DFT results

Compound  Space group  Method  Elastic stiffness constant C44 [GPa]  Poisson's ratio (Hill)
AgPb  Pm-3m  DFT (PBE)  12.57  0.440